At the harmonic transition-state theory on r2SCAN+rVV10//rev-vdW-DF2 level, SiH$_{3}$Cl(a) → SiH$_{3}$(a) + Cl(a) on Si-terminated Mo$_{3}$Si(110) predosed to a coverage of 17.0 O atoms/nm² (1.35 nm² of surface per periodic cell) (remark: the same calculation in rev-vdW-DF2 missed its lab check on clean surfaces' barriers; the surface itself rearranges; the layer rearranges into a lower form than its reference; it may split as it lands; the layer has a lower arrangement that the search missed; the barrier may be too high, as the path starts above the reactants' lowest state; counts from the reactant's rearranged layer; the top may be too high, as its layer is in a higher form than the reactant's; the search may have missed a lower arrangement of the layer; may include a further rebuilding of the surface) shows a log10 of the forward rate constant in s⁻¹ (200 °C) of -20.9, a log10 of the forward rate constant in s⁻¹ (300 °C) of -15.3 and a log10 of the forward rate constant in s⁻¹ (400 °C) of -11.4.